Simulation summary

crystal & symmetry & case & functional & remark & result & observed \\
\hline
chalcopyrite CuGaSe₂(110) surface & I4̄2d, no. 122 & 5.9 Å film & SevenNet-l3i5 (machine-learned potential) & - & surface formation energy 0.32 J m-2 & - \\
In2GaAlP4 & Cm & - & PET-MAD-S 1.6 (machine-learned potential) & - & mean atomic volume 22.9 Å³ per atom & - \\
monoclinic TaNb₂CN₂ & C2, no. 5 & phosphorus-on-carbon substitution, under +2.4% of biaxial strain in the (100) plane (on the ordered crystal's own axes), 1 in 4 & PBEsol & doubtful: it includes the strain energy of another functional's geometry & ΔE_sub 0.41 eV & - \\
Td-WTe₂ & - & 2D sheet, 1 layer & LDA & - & density of states N(E) averaged over approximately E_F ± 0.2 eV 0.177 states/eV per atom & - \\
LiC & Immm & - & SCAN & - & calculated largest spacing between adjacent energy levels near the Fermi level 3.725 eV; calculated energy separation between the highest filled and lowest empty states 3.725 eV & - \\
PbSiSe3 & R3m & Ga substituting for Pb, 25% Ga & rev-vdW-DF2 & - & density of states N(E) averaged over approximately E_F ± 0.4 eV 0.148 states/eV per atom & - \\
rhombohedral C₃Si(112̄0) surface & R3m, no. 160 & 7.1 Å film & PBE & - & work function 5.01 eV & - \\
rhombohedral ordered CdS₀.₆Se₀.₂Te₀.₂(112̄0) surface & R3m, no. 160 & 8.5 Å film & PBE+D3(BJ) & - & E_vac − E_CBM 4.16 eV & - \\
rhombohedral scandium aluminum bismuth oxide Sc₂AlBiO₆ & R3, no. 146 & - & PBEsol & - & elastic constant C33 217.4 GPa; elastic constant C44 77.11 GPa; highest phonon frequency at q = 0 for the cell used in the calculation 669.3 1/cm; Sc₃BiO₆–Al₃BiO₆ mixing energy (R3 endmembers as reference) -11.81 meV/atom; Poisson's ratio ν_H in the Hill approximation 0.295; isotropic aggregate V_P 6.598 km s⁻¹ & - \\
m-HfO₂(001) surface & - & 5.2 Å film & PBE & - & E_vac − E_CBM 2.70 eV & HfO2 (phase not stated): electron affinity = 2.7 eV \\
triclinic ordered Ga₀.₂₅Sc₀.₂₅In₀.₅N & P1, no. 1 & - & PBE & doubtful: the cell and its end members may not have kept one structure & GaIn₃N₄–GaSc₃N₄ mixing energy (Cm endmembers as reference) 25.96 meV/atom & - \\
monoclinic ordered MgBr₀.₅Cl₁.₅ & C2/m, no. 12 & 2D sheet, 2 layers & PBEsol+D3(BJ) & - & calculated bandgap 5.43 eV & - \\
rhombohedral nickel selenide NiSe(112̄0) surface & R3m, no. 160 & 9.8 Å film & PBE & - & work function 4.95 eV & - \\
Si5Ge2CSn2 & Imm2 & - & PET-MAD-S 1.6 (machine-learned potential) & - & modulus of rigidity (Hill average) 45.92 GPa; isotropic Young's modulus in the Voigt–Reuss–Hill (VRH) scheme 116.0 GPa; highest phonon frequency at q = 0 for the cell used in the calculation 513.2 1/cm & - \\
orthorhombic ordered CsSn₀.₅Ge₀.₅Br₁.₅Cl₁.₅ & Pmmm, no. 47 & - & PET-OMat-S (machine-learned potential) & - & heat of formation -1.43 eV per atom & - \\
orthorhombic In₃PAs₂ & Pmm2, no. 25 & selenium-on-phosphorus substitution, 1 in 4 & WC & - & calculated energy separation between the highest filled and lowest empty states 0.000 eV & - \\